Simulation summary

Ta₂O₅ (space group C2/m), (100) biaxial strain, ε = -2% by HISS+SOC => computed E_g 5.5 eV; vs measured: Ta2O5 (phase not stated): band gap = 4.0 eV (n-type)
Mn₂CoB₂ (space group Cmmm) by DFT-HSE06 => total magnetic moment per atom 1.6 Bohr magnetons per atom
SrCaCuAl (space group Cm) by HSE12 => cell volume per atom 33 Å^3/atom
BeZnGe₂As₄ (space group I4̄) by MS2 (remark: doubtful: it includes the strain energy of another functional's geometry) => ΔE_f -0.2 eV per atom